First-principles data

Calculations on As substituting for Se (next to 2 Pb and 4 Sn) in PbSnSe2 in P-1 (1 in 12) with PET-MAD-S 1.6 (machine-learned potential) yield a substitution energy E_sub of 0.99 eV. With HSE06, we obtain for the (110) surface of TiNb2Sn in F-43m (4.6 Å film) a theoretical bandgap of 0.00 eV. Calculations on the (100) Nb6VPd surface in No. 139 (4.6 Å slab) with SG4 yield a WF of 4.23 eV. Calculations on a neutral aluminum vacancy defect (Vac_{Al}) (site 3 of 4) in In2Al4AsSb5 in No. 1 (24-atom supercell, elemental reference states) with LDA (remark: doubtful: it includes the strain energy of another functional's geometry) yield an E_f of 2.53 eV.